Calculated properties

Sc5Mg4Au (P4/mmm); r2SCAN; 3d-projected local density of states at the Fermi level per eV per scandium atom 1.12; 5d-projected local density of states at the Fermi level per eV per gold atom 0.076